Simulation summary

C$_{2}$H$_{4}$N$_{4}$O$_{3}$S [P2$_{1}$/c] / r2SCAN+rVV10 shifted to the HSE06 gap / refractive index for 589 nm light polarised at an angle of 23° to the a-axis: 1.49 / real part of the refractive index for E ∥ b at 589 nm: 1.92 / principal index of refraction at λ = 589 nm with vibration direction 35° from c: 1.98
C7H6AgF3N2O2 [P-1] / r2SCAN+rVV10 shifted to the HSE06 gap / n(589 nm) at 46° from the b axis: 1.55 / principal index of refraction at λ = 589 nm with vibration direction 30° from c: 1.81 / refractive index for 589 nm light polarised at an angle of 44° to the a-axis: 1.85